DFT results

Task: estimate the r2SCAN+rVV10 on rescaled rev-vdW-DF2 geometries result for Rh in place of one Ir atom 4.4 Å below the Ir(111) surface (remark: the same calculation in rev-vdW-DF2 missed its lab check on pure metals).
Answer: energy to replace one iridium atom with rhodium using the elemental solids as reservoirs -0.09 eV

Q: What does r2SCAN+rVV10 on rescaled rev-vdW-DF2 geometries give for substitutional B at the Ti site 3.8 Å below the Si/Ti-terminated Ti5Si3(0001) surface (B shifts off the site during geometry optimization) (remark: the same calculation in rev-vdW-DF2 missed its lab check on pure metals; the slab may have a lower magnetic state)?
A: The reaction energy of B-for-Ti substitution by BH3 gas, with 3/2 H2(g) and solid Ti as by-products is 2.20 eV.

Q: What does rev-vdW-DF2 give for a single Ta_Si defect 1.5 Å beneath the Si-terminated CoSi2(111) surface (remark: this method missed its lab check on pure metals; the thin clean slab is slightly more stable with its upper planes slid)?
A: The energy to replace one silicon atom with tantalum using the elemental solids as reservoirs is 0.51 eV and the E_seg (vs. equivalent site 6.1 Å deep, negative when this site is preferred) is 0.00 eV.

Task: estimate the rev-vdW-DF2 result for a single Ni_Rh defect on a site 0.7 Å under the stepped (211) surface of Rh (remark: this method missed its lab check on pure metals).
Answer: Ni-for-Rh replacement energy (reference states: ferromagnetic solid for Ni, elemental solid for Rh) 0.04 eV and E_seg (vs. equivalent site 4.5 Å deep, negative when this site is preferred) -0.18 eV

Q: What does rev-vdW-DF2 give for Hf_Ru in the outermost atomic layer of Ru(10-10) (remark: this method missed its lab check on pure metals)?
A: The energy to replace one ruthenium atom with hafnium using the elemental solids as reservoirs is -1.80 eV and the E_seg (vs. equivalent site 4.6 Å deep, negative when this site is preferred) is -1.08 eV.

Q: What does DFT-r2SCAN give for substitutional magnesium on an ruthenium site in a-Ru50Ta50 (site average) (remark: not checked against measurements; a learned potential made the glass; only 2 sites gave a value)?
A: The substitution energy with bulk Mg and bulk Ru as reference states is 1.01 eV.

Task: estimate the rev-vdW-DF2 result for As replacing one Rh atom at a depth of 3.3 Å in Si-terminated RhSi(011) (MnP structure) (b < a < c setting) (remark: this method missed its lab check on pure metals; a whole plane shifted sideways, so it may depend on the slab's size).
Answer: reaction energy of As-for-Rh substitution by AsH3 gas, with 3/2 H2(g) and solid Rh as by-products 2.11 eV

Task: estimate the rev-vdW-DF2 result for substitutional Ag on the Si site 3.1 Å below the Ni-terminated δ-Ni2Si(100) surface (b < a < c setting) (remark: this method missed its lab check on pure metals; the clean slab may be magnetic).
Answer: energy to replace one silicon atom with silver using the elemental solids as reservoirs 2.85 eV